DFT results

transition-state theory on HSE06-D3(BJ)//r2SCAN+rVV10 predicts that the reaction C2H5O* + H2O → EtOH + OH* at a full inhibitor layer of ethanol (bound by EtOH + OH* → C2H5O* + H2O; 4.7 per nm²) on amorphous Ta2O5 with 4.7 OH/nm² (1.27 nm² supercell, gas pressure 10 Pa) (remark: r2SCAN+rVV10 missed its lab check on layers' densities and losses; one patch of a glass that a learned potential made; the loss may only thin the layer; the slab has a lower form) has a log10(net TOF / s⁻¹) at 150 °C, without competing reactions of -0.5, a log10(net TOF / s⁻¹) at 250 °C, without competing reactions of -0.2, a log10(net TOF / s⁻¹) at 350 °C, without competing reactions of -0.1 and a log10(net TOF / s⁻¹) at 450 °C, without competing reactions of 0.1. transition-state theory on r2SCAN+rVV10 gives the reaction [C3H3N2]* + HfCl4 → Cl* + [C3H3N2]HfCl3* at a full inhibitor layer of imidazole (bound by imidazole → C3H3N2* + ½ H2; 4.4 per nm²) on clean Ru(0001) (1.57 nm² supercell, gas pressure 10 Pa) (remark: not checked against measurements; from a constrained structure, not a true saddle; the product can fall back, so it assumes a further step that takes 1 s; the top may be a constrained point on the way into the layer; with estimated vibrations) a log10(net TOF / s⁻¹) at 150 °C, without competing reactions of -4.3, a log10(net TOF / s⁻¹) at 250 °C, without competing reactions of -1.5 and a log10(net TOF / s⁻¹) at 350 °C, without competing reactions of -1.9. transition-state theory on rev-vdW-DF2//r2SCAN+rVV10 gives the reaction AlHMe2 → C2H6Al* + H* (by C-H scission, on the surface's metal atoms; AlHMe2 = hydridodimethylaluminium) at a full inhibitor layer of butanethiol (bound by BuSH → C4H9S* + ½ H2; 5.6 per nm²), less one molecule per cell, on pristine (100) surface of TiN (1.78 nm² supercell, gas pressure 10 Pa) (remark: not checked against measurements; assumes that the H is carried off; from a constrained structure, not a true saddle; other bonds change too; the inhibitors move aside, over an unknown barrier; the reference layer relaxed to a lower form; with estimated vibrations) a log10(net TOF / s⁻¹) at 150 °C, without competing reactions of -5.9, a log10(net TOF / s⁻¹) at 250 °C, without competing reactions of -5.3 and a log10(net TOF / s⁻¹) at 350 °C, without competing reactions of -4.8. transition-state theory on ωB97M-V//r2SCAN+rVV10 gives the reaction [C2H3O2]* + RuCpEt(CO)2 → [C2H3O2]Ru(C5H5)Et(CO)* + CO (RuCpEt(CO)2 = dicarbonyl(cyclopentadienyl)(ethyl)ruthenium) at a full inhibitor layer of acetic acid (bound by AcOH + OH* → C2H3O2* + H2O; 3.4 per nm²) on amorphous SiO2 with 4.1 OH per nm² (1.45 nm² cell, gas at 10 Pa) (remark: not checked against measurements; an unconfirmed saddle; one patch of a glass that a learned potential made; the slab has a lower form; with estimated vibrations) a log10(net TOF / s⁻¹) at 150 °C, without competing reactions of -21.4, a log10(net TOF / s⁻¹) at 250 °C, without competing reactions of -17.5 and a log10(net TOF / s⁻¹) at 350 °C, without competing reactions of -14.9. transition-state theory on HSE06-D3(BJ)//r2SCAN+rVV10 predicts that the reaction O-H* + MoCl5 → O-MoCl4* + HCl at a full inhibitor layer of bis(dimethylamino)dimethylsilane (bound by SiMe2(NMe2)2 + H* → SiC4H12N* + C2H7N; 1.7 per nm²), less one molecule per cell, on amorphous HfO2 with 6.7 OH/nm² (1.19 nm² supercell, gas pressure 10 Pa) (remark: not checked against measurements; an unconfirmed saddle; its electronic state is in doubt; one patch of a glass that a learned potential made; with estimated vibrations) has a log10(net TOF / s⁻¹) at 250 °C, without competing reactions of 4.1, a log10(net TOF / s⁻¹) at 400 °C, without competing reactions of 4.1 and a log10(net TOF / s⁻¹) at 550 °C, without competing reactions of 4.0. transition-state theory on HSE06-D3(BJ)//r2SCAN+rVV10 gives the reaction O-H* + HfCl4 → O-HfCl3* + HCl at a full inhibitor layer of 3-hexyne (bound by hexyne + H* → C6H11*; 2.7 per nm²), less one molecule per cell, on a-WO3 with 4.1 OH/nm² (W native oxide model) (1.46 nm² supercell, gas pressure 10 Pa) (remark: not checked against measurements; one patch of a glass that a learned potential made; with estimated vibrations) a log10(net TOF / s⁻¹) at 150 °C, without competing reactions of 3.5, a log10(net TOF / s⁻¹) at 250 °C, without competing reactions of 3.0 and a log10(net TOF / s⁻¹) at 350 °C, without competing reactions of 2.6. transition-state theory on optB88-vdW//r2SCAN+rVV10 predicts that the reaction [C4H9S]* + Ta(NMe2)5 → NMe2* + [C4H9S]Ta(NMe2)4 (Ta(NMe2)5 = pentakis(dimethylamido)tantalum) at a full inhibitor layer of butanethiol (bound by BuSH → C4H9S* + ½ H2; 6.1 per nm²), less one molecule per cell, on clean W(110) (1.48 nm² supercell, gas pressure 10 Pa) (remark: not checked against measurements; an inhibitor lifts off the surface, over an unknown barrier; from a constrained structure, not a true saddle; the final products' energy is unknown; the reference layer relaxed to a lower form; with estimated vibrations) has a log10(net TOF / s⁻¹) at 150 °C, without competing reactions of -94.0, a log10(net TOF / s⁻¹) at 250 °C, without competing reactions of -77.2 and a log10(net TOF / s⁻¹) at 350 °C, without competing reactions of -65.8. transition-state theory on rev-vdW-DF2//r2SCAN+rVV10 predicts that the reaction [C4H9S]* + Ru(tmm)(CO)3 → [C4H9S]Ru(tmm)(CO)2* + CO (Ru(tmm)(CO)3 = tricarbonyl(trimethylenemethane)ruthenium) at a full inhibitor layer of butanethiol (bound by BuSH → C4H9S* + H*; 2.5 per nm²) on pristine (100) surface of TiC (1.21 nm² supercell, gas pressure 10 Pa) (remark: not checked against measurements; a spectator ligand has slipped on or left its metal; from a constrained structure, not a true saddle; with estimated vibrations) has a log10(net TOF / s⁻¹) at 150 °C, without competing reactions of -20.3, a log10(net TOF / s⁻¹) at 250 °C, without competing reactions of -17.0 and a log10(net TOF / s⁻¹) at 350 °C, without competing reactions of -14.7.